DFT results

Au₂Cu₅Pd₂ in C2/m, monoclinic; DFT-r2SCAN; mean atomic volume: 13.6 Å3/atom
FeCuEuRaO₅ in P4mm, tetragonal; r2SCAN+U; mean atomic volume: 13.5 Å3/atom
Au₃Cu₄Pd in Pmma, orthorhombic; DFT-r2SCAN; mean atomic volume: 14.2 Å3/atom
KMnMo2O8 in P-1; r2SCAN+U; mean atomic volume: 16.4 Å3/atom